First-principles data

We ran r²SCAN on CaScAg2 (P4/mmm) and found that its mean Bader charge (Ca) is 1.33 e, its mean Bader charge (Sc) is 1.54 e and its mean Bader charge (Ag) is -1.43 e.
When Al2HfO5 (Cmcm) is calculated with r²SCAN shifted to the HSE06 gap, the onset of direct absorption at 1 per μm is 7.04 eV, the theoretical onset above band gap is 0.22 eV, the onset of direct absorption at 10 per μm is 7.43 eV, the direct absorption at 589 nm is 0.00 per μm and the efficiency of an ideal solar cell 0.5 μm thick by direct absorption is 0.0 %.